Simulation summary

Calculations on VN in P63/mmc (started as NiAs type) with PET-OMat-S (machine-learned potential) yield an energy relative to the P63/mmc structure of 65.12 meV/atom. With LDA (VWN), we obtain for ε-indium(II) selenide in P$\bar{6}$m2, No. 187 (remark: doubtful: it includes the strain energy of another functional's geometry) an energy relative to the P63/mmc structure of -1.54 meV/atom. With SCAN, we obtain for titanium monoantimonide (TiSb) in Fm$\bar{3}$m, No. 225 (remark: doubtful: it includes the strain energy of another functional's geometry) an energy relative to the P63/mmc structure of 184.3 meV/atom. With DFT-LDA, we obtain for platinum monobismuthide (PtBi) in Pm$\bar{3}$m, No. 221 (remark: doubtful: it includes the strain energy of another functional's geometry) an energy relative to the P63/mmc structure of 251.7 meV/atom. With DFT (PBE), we obtain for zb-chromium monoantimonide (remark: doubtful: it includes the strain energy of another functional's geometry) an energy relative to the P63/mmc structure of 493.5 meV/atom. With MACE-MPA-0 (machine-learned potential), we obtain for copper(II) sulphide (CuS) in P6$_{3}$mc, No. 186 (remark: doubtful: it includes the strain energy of another functional's geometry) an energy relative to the P63/mmc structure of 41.17 meV/atom. Calculations on hafnium(III) nitride (HfN) in F$\bar{4}$3m, No. 216 with PET-OMAD-S (machine-learned potential) yield an energy relative to the P63/mmc structure of 305.3 meV/atom. With SCAN, we obtain for cupric selenide (CuSe) in Fm$\bar{3}$m, No. 225 (remark: doubtful: it includes the strain energy of another functional's geometry) an energy relative to the P63/mmc structure of 75.85 meV/atom.